{"formula": "trigonal W₃CrSi₂C₆", "sg": "P3m1, trigonal", "xc": "r2SCAN", "softest optical mode frequency at q = 0 (negative if unstable) [cm-1]": 42.79}
{"formula": "CsYS2O8", "sg": "P-3m1", "case": "on the lattice of CsScS2O8", "xc": "EV93", "mean clamped-ion dielectric constant": 2.439, "orientationally averaged refractive index in the long-wavelength limit": 1.562, "birefringence Δn (ne − no)": 0.000}